Compound, System, Theory, Remark, Activation barrier (from the adsorbed state) [eV], Transition-state energy (relative to the separated reactants) [eV], Reverse barrier (from the adsorbed products) [eV], "Overall barrier (largest rise from any state to a later one, desorption included) [eV]"
chlorine-terminated Ge(001)-2×1 surface, "reaction Si2H6(g) + Cl* → SiH3* + SiH3Cl(g) (exchange with a surface group; the two bonds swap partners) at a surface Ge atom, 2.56 nm² cell", rev-vdW-DF2//r2SCAN+rVV10, not checked against measurements, 1.82, 1.61, 2.37, 1.82